Computed values

| Formula | Space group | Case | Functional | Remark | Result | expt. |
|---|---|---|---|---|---|---|
| CaAlGeO4F | C2/c | - | DFT-HSE06 | - | mean electron effective mass 0.43 m_e | - |
| Zr2Ti2VN5 | I4mm | neutral N vacancy (next to 2 Ti and 4 Zr), 50-atom cell | DFT-PBEsol | - | density of states within about 0.4 eV of the Fermi level 0.458 states/eV per atom | - |
| Rb2PdCl3I | Amm2 | - | DFT-r2SCAN | - | volume 35.1 Å³/atom | - |
| MoTe2 | P63mc | atomically thin sheet, 3-layer stack | rVV10 | - | computed band gap 0.84 eV | MoTe2 (phase not stated): optical gap 1.1 eV (monolayer, A-exciton energy) |
| Al5Co6Nb (0 1 0) surface | Cmmm | 6.1 Å thick film | DFT-PBEsol | - | work function 4.96 eV | - |
| Ba2AgSi | R3m | - | BEEF-vdW | - | computed band gap 0.00 eV | - |
| Zr2TiSn2Se10 | C2/m | sheet, 1 layer | HSE06+D3 | - | computed smallest direct gap 1.168 eV | - |
| SrKBr3 | Cmcm | - | vdW-DF-C09 | - | hole mass (harmonic mean over directions) 1.259 m_e | - |
| PbIn2CaBr6 | R3 | neutral antisite Ca on the In sublattice (CaIn) (site 1 of 2), 30-atom simulation cell | DFT-HSE06 | - | computed widest gap near the Fermi level 2.011 eV; computed gap between filled and empty levels 1.201 eV; net spin moment of the cell 1 μB; largest spin moment on one atom 0.233 μB | - |
| Mg3Y3PtCuAl | P3 | neutral Y vacancy, 27-atom cell | DFT-r2SCAN | - | density of states within about 0.4 eV of the Fermi level 0.677 states/eV per atom | - |
| CoRh (1 1 0) surface | P4/mmm | 9.2 Å thick film | PBEsol+DMFT | - | largest lasting moment of a d shell in the paramagnet 1.551 μB; largest instantaneous moment of a d shell 1.907 μB; mass enhancement of the quasiparticles 3.006 | - |
| SrCaAg | C2/m | - | TM | doubtful: it includes the strain energy of another functional's geometry | formation energy -0.12 eV/atom | - |
| AgRbO2 | Cmcm | substitutional Cl impurity at the O site (ClO), sublattice concentration 1/16 | BLYP | - | computed gap between filled and empty levels 0.347 eV | - |
| SnFe8 (0 0 1) surface | I4/mmm | 5.3 Å thick film | DFT-r2SCAN | - | net magnetic moment 2.50 μB/atom | - |
| Ru3V (0001) surface | P63/mmc | 4.2 Å thick film | DFT-PBEsol | - | density of states within about 0.2 eV of the Fermi level 1.268 states/eV per atom | - |
| YIr3 | C2/m | (100) surface, 4.3 Å film | vdW-DF-cx | - | density of states within about 0.2 eV of the Fermi level 1.139 states/eV per atom | - |